| Compound | System | Functional | Remark | Result |
|---|---|---|---|---|
| amorphous HfO$_2$ with 6.7 OH/nm² | reaction Hf(NMe2)4 → HfC8H24N4(H)* (in which the surface's O-H bond parts, with what it took from the surface in brackets; Hf(NMe2)4 = tetrakis(dimethylamido)hafnium) at a full inhibitor layer of butyl(dimethylamino)dimethylsilane (bound by SiMe2(nBu)(NMe2) + H* → SiC6H15* + C2H7N; 2.5 per nm²), A = 1.19 nm² per cell | optB88-vdW//r2SCAN+rVV10 | not checked against measurements; a product has no bond to the surface, and might desorb; one patch of a glass that a learned potential made | energy change of reaction from isolated reactants to adsorbed products -0.44 eV |
| clean TiN(100) surface | reaction [C2H5S2]* + Ru(tmm)(CO)3 → [C2H5S2]Ru(tmm)(CO)2* + CO (Ru(tmm)(CO)3 = tricarbonyl(trimethylenemethane)ruthenium) at a full inhibitor layer of 1,2-ethanedithiol (bound by ethanedithiol → C2H5S2* + ½ H2; 3.4 per nm²), surface cell area 1.78 nm², p = 10 Pa | transition-state theory on r2SCAN+rVV10 | not checked against measurements; an unconfirmed saddle; its electronic state is in doubt; the reference layer relaxed to a lower form; with estimated vibrations | log10(r$_{net}$ / s⁻¹) per site at 150 °C, competing reactions neglected -16.4; log10(r$_{net}$ / s⁻¹) per site at 250 °C, competing reactions neglected -13.7; log10(r$_{net}$ / s⁻¹) per site at 350 °C, competing reactions neglected -11.9 |